First-principles data

According to r²SCAN-D4//ωB97X-D3(BJ), the H-loss channel forming (CH3)2CHNHC(CH3)2⁻ in DEA to gaseous HNiPr2 (parent molecule: diisopropylamine) (remark: not checked against measurements) has a reaction threshold energy from thermochemistry at 0 K of 3.77 eV.

At the CCSD(T)//ωB97X-D3(BJ) level, the gas-phase dissociative electron attachment e⁻ + GeH2(PH3) → GeH(PH3) + H⁻ (remark: not checked against measurements) shows a reaction threshold energy from thermochemistry at 0 K of 2.22 eV.

According to CCSD(T)//ωB97X-D3(BJ), the gas-phase dissociative ionization e⁻ + SbMe2(SMe) → SbMe2⁺ + SMe + 2 e⁻ (remark: not checked against measurements) has a reaction threshold energy from thermochemistry at 0 K of 10.03 eV.

At the PBE0-D3(BJ)//ωB97X-D3(BJ) level, the gas-phase dissociative ionization e⁻ + Ti(vinyl)Cl3 → Ti(vinyl)Cl2 + Cl⁺ + 2 e⁻ (remark: not checked against measurements) shows a reaction threshold energy from thermochemistry at 0 K of 16.94 eV.

According to r²SCAN-D4//ωB97X-D3(BJ), the dissociative (e,2e) ionization of gas-phase PtO(OH) to OH⁺ and neutral PtO (remark: not checked against measurements) has a reaction threshold energy from thermochemistry at 0 K of 16.53 eV.

According to ωB97M-V//ωB97X-D3(BJ), the gas-phase dissociative electron attachment e⁻ + AlH(OSiMe3) → AlH + OSiMe3⁻ (remark: not checked against measurements) has a reaction threshold energy from thermochemistry at 0 K of 1.21 eV.

According to ωB97M-V//ωB97X-D3(BJ), the gas-phase dissociative ionization e⁻ + Ni(MeCp)F → NiF⁺ + MeCp + 2 e⁻ (remark: not checked against measurements) has a reaction threshold energy from thermochemistry at 0 K of 12.71 eV.

According to B2GP-PLYP-D3(BJ)//ωB97X-D3(BJ), the gas-phase dissociative ionization e⁻ + Ru(PhEt)(chd) → Ru(chd) + PhEt⁺ + 2 e⁻ (PhEt: ethylbenzene, chd: 1,3-cyclohexadiene) (remark: not checked against measurements) has a reaction threshold energy from thermochemistry at 0 K of 12.29 eV.

According to B2GP-PLYP-D3(BJ)//ωB97X-D3(BJ), the dipolar dissociation (DD) channel e⁻ + CHClI2 → Cl⁻ + [CHI2]⁺ + e⁻ (gas phase) (remark: not checked against measurements) has a reaction threshold energy from thermochemistry at 0 K of 7.23 eV.

According to PBE0-D3(BJ)//ωB97X-D3(BJ), the gas-phase dissociative ionization e⁻ + SiF2(NMe2) → SiF(NMe2) + F⁺ + 2 e⁻ (remark: not checked against measurements) has a reaction threshold energy from thermochemistry at 0 K of 21.91 eV.

According to PBE0-D3(BJ)//ωB97X-D3(BJ), the gas-phase dissociative electron attachment e⁻ + CuCp(OH2) → Cu(OH2)⁻ (as loosely held pieces) + Cp (remark: not checked against measurements) has a reaction threshold energy from thermochemistry at 0 K of 1.46 eV.

At the PBE0-D3(BJ)//ωB97X-D3(BJ) level, the gas-phase dissociative ionization e⁻ + n-C3F7I → CF3CFCF2I⁺ (rearranged) + F + 2 e⁻ (parent molecule: heptafluoro-1-iodopropane) shows a reaction threshold energy from thermochemistry at 0 K of 13.04 eV.

According to CCSD(T)//ωB97X-D3(BJ), the gas-phase dissociative ionization e⁻ + GaEtCl2 → GaEtCl + Cl⁺ + 2 e⁻ (remark: not checked against measurements) has a reaction threshold energy from thermochemistry at 0 K of 17.29 eV.

At the CCSD(T)//ωB97X-D3(BJ) level, the gas-phase dissociative electron attachment e⁻ + SiO2 → SiO⁻ + O (remark: not checked against measurements) shows a reaction threshold energy from thermochemistry at 0 K of 4.26 eV.

At the B2GP-PLYP-D3(BJ)//ωB97X-D3(BJ) level, ion-pair dissociation of gaseous MnBr into Mn⁺ and Br⁻ by electron impact (remark: not checked against measurements) shows a reaction threshold energy from thermochemistry at 0 K of 6.98 eV.

According to r²SCAN-D4//ωB97X-D3(BJ), the gas-phase dissociative ionization e⁻ + BMe(OtBu) → B(OtBu)⁺ (as loosely held pieces) + CH3 + 2 e⁻ (remark: not checked against measurements) has a reaction threshold energy from thermochemistry at 0 K of 10.29 eV.